Computed values

ICl (P21/c) by r²SCAN+rVV10, corrected for spin-orbit coupling => E_form -0.3 eV per atom [observed: formation enthalpy = -8.4 kcal/mol (298 K)]
DyNiSb (F-43m) by PBE+D3 => E_form -0.9 eV per atom